{"formula": "tetragonal CrIrTeO₆(110) surface", "sg": "#102", "xc": "r²SCAN", "surface formation energy [J m-2]": 0.97}
{"formula": "cubic indium monotelluride(210) surface", "sg": "#221", "xc": "r²SCAN+rVV10", "remark": "perhaps lowered by a distortion", "surface formation energy [J m-2]": 0.14}